DFT results

the reaction Al(C2H5)3* + ScCl3* → Al(C2H5)3Cl* + ScCl2* on Al/Sc-terminated Al3Sc(111); rev-vdW-DF2 (remark: this method puts whole depositions too far uphill); reaction energy with each species adsorbed separately 1.12 eV
*SiCl₂F → *SiClF + *Cl on NbSi₂(101̄2) (Si-terminated); rev-vdW-DF2 (remark: not checked against measurements); reaction energy with each species adsorbed separately -0.33 eV
CF₃* → CF₂* + F* on Cu(111); optB88-vdW//rev-vdW-DF2 (remark: not checked against measurements); reaction energy with each species adsorbed separately 0.23 eV
CHNH₂(a) → NH₂(a) + CH(a) at the Si-terminated WSi₂(112) surface, tetragonal polymorph; optB88-vdW//rev-vdW-DF2 (remark: not checked against measurements; the surface itself rearranges); reaction energy with each species adsorbed separately -1.47 eV